First-principles data

| Compound | Case | Functional | Remark | Result |
|---|---|---|---|---|
| amorphous SiO₂ surface with an OH density of 4.1 nm⁻² | reaction [C5H7O2]* + MoO2Cl2 → Cl* + [C5H7O2]MoO2Cl* at a full inhibitor layer of acetylacetone (enol) (bound by Hacac → C5H7O2* + H*; 0.7 per nm²), simulation cell cross-section 1.45 nm² | HSE06-D3(BJ)//r2SCAN+rVV10 | not checked against measurements; one patch of a glass that a learned potential made; the slab has a lower form | ETS − E(separated reactants) 0.45 eV; activation barrier from the adsorbed state 1.53 eV; reaction energy before product desorption, relative to the separated reactants 0.40 eV |
| bare Ru(0001) surface | reaction Ru(C6H6)(chd) → Ru(chd)* + C6H6* (Ru(C6H6)(chd) = (benzene)(1,3-cyclohexadiene)ruthenium) at a full inhibitor layer of (dimethylamino)trimethylsilane (bound by SiMe3(NMe2) → SiC5H14N* + ½ H2; 1.9 per nm²), simulation cell cross-section 1.57 nm² | rev-vdW-DF2//r2SCAN+rVV10 | not checked against measurements; from a constrained structure, not a true saddle; the inhibitors move aside, over an unknown barrier; the top may be a constrained point on the way into the layer | ETS − E(separated reactants) 0.29 eV; ΔETS = ETS(with inhibitor) − ETS(without inhibitor), best site on each surface 2.84 eV |
| amorphous Al2O3 with 7.2 OH per nm² | reaction [C4H9O3P]H* + Ru(EtCp)2 → [C4H9O3P]Ru(EtCp)* + EtCpH (Ru(EtCp)2 = bis(ethylcyclopentadienyl)ruthenium) at a full inhibitor layer of butylphosphonic acid (bound by BuPO3H2 + OH* → PC4H10O3* + H2O; 5.4 per nm²), 1.11 nm² cell | ωB97M-V//r2SCAN+rVV10 | not checked against measurements; an unconfirmed saddle; one patch of a glass that a learned potential made; the reference layer relaxed to a lower form; the slab has a lower form | ETS − E(separated reactants) 2.98 eV; activation barrier from the adsorbed state 3.83 eV |
| amorphous HfO₂ surface with an OH density of 6.7 nm⁻² | reaction [CH3O3S]* + HfCp(NMe2)3 → NMe2* + [CH3O3S]Hf(C5H5)(NMe2)2* (HfCp(NMe2)3 = (cyclopentadienyl)tris(dimethylamido)hafnium) at a full inhibitor layer of methanesulfonic acid (bound by MeSO3H + OH* → CH3SO3* + H2O; 4.2 per nm²), less one molecule per cell,, simulation cell cross-section 1.19 nm² | rev-vdW-DF2//r2SCAN+rVV10 | not checked against measurements; from a constrained structure, not a true saddle; one patch of a glass that a learned potential made; the reference layer relaxed to a lower form | ETS − E(separated reactants) 1.08 eV; activation barrier from the adsorbed state 1.82 eV |
| a-Si₃N₄ slab terminated by NH₂ (4.3 nm⁻²) and NH (4.3 nm⁻²) | reaction Ru(tmm)(CO)3 → Ru(tmm)(CO)2* + CO (Ru(tmm)(CO)3 = tricarbonyl(trimethylenemethane)ruthenium) at a full inhibitor layer of hexafluoroacetylacetone (enol) (bound by Hhfac + NH2* → C5HO2F6* + NH3; 1.7 per nm²), simulation cell cross-section 1.16 nm² | HSE06-D3(BJ)//r2SCAN+rVV10 | not checked against measurements; an unconfirmed saddle; its edge-sharing tetrahedra may be unusually reactive; one patch of a glass that a learned potential made; the slab has a lower form | ETS − E(separated reactants) 2.10 eV; activation barrier from the adsorbed state 2.55 eV; ΔETS = ETS(with inhibitor) − ETS(without inhibitor), best site on each surface 1.26 eV |
| bare W(110) surface | reaction MoCl5 → MoCl4* + Cl* at a full inhibitor layer of CF3COOH (bound by CF3COOH → C2OF3* + O* + ½ H2; 3.4 per nm²), less one molecule per cell,, simulation cell cross-section 1.48 nm² | r2SCAN+rVV10 | not checked against measurements; from a constrained structure, not a true saddle | ETS − E(separated reactants) -3.00 eV; ΔETS = ETS(with inhibitor) − ETS(without inhibitor), best site on each surface 3.76 eV |